DFT results

Task: estimate the DFT-r2SCAN result for monoclinic AgRuLa2 (P2_1/m).
Answer: mean distance from Ru to its 9 nearest neighbours 3.026 Å